* TaTe2 [P63/mmc]: PBE+D3(BJ) density 9.638 g/cm³, mean distance to the nearest neighbour 2.782 Å, lattice constant a 3.637 Å, lattice constant c 13.12 Å, mean distance from the Te site to its 3 nearest neighbours 2.782 Å [experimental value: TaTe2 (C2/m): density 9.4 g/cm³]
* CaMg4O5 [Immm]: SevenNet-l3i5+D3(BJ) (machine-learned potential) lowest optical phonon at the zone centre (negative if imaginary) 137.8 cm⁻¹
* AlB4As5 [Fmm2]: r2SCAN calculated band gap 0.00 eV
* GeSi5Sn2 [Cm]: PBEsol formation energy 0.11 eV per atom